orthorhombic Ba4Fe4O11 (Cmmm), element: F by the filling of voids (a learned potential's choice of filling) -> fluorine uptake in atoms per formula unit 1
SrCaSb (I4/mmm), element: F by the filling of voids (a learned potential's choice of filling) -> fluorine uptake in atoms per formula unit 1
tetragonal Sr2Bi (I4/mmm), element: F by the filling of voids (a learned potential's choice of filling) -> fluorine uptake in atoms per formula unit 1